Simulation summary

Formula, Symmetry, Functional, Result
orthorhombic titanium iron boride Ti2FeB2, "Cmmm, #65", DFT-r2SCAN, maximum sphere-projected spin moment 1.46 Bohr magnetons
orthorhombic La2GdSbO7, "Imma, #74", DFT-r2SCAN, maximum sphere-projected spin moment 6.84 Bohr magnetons; mean spin-splitting energy over the uppermost 1 eV of the occupied bands 0.024 eV; splitting between spin-up and spin-down bands averaged over the bottom 1 eV of empty states 0.038 eV; relative energy of the lowest-lying non-altermagnetic spin structure (lowest altermagnet taken as zero) 0.0 meV per magnetic atom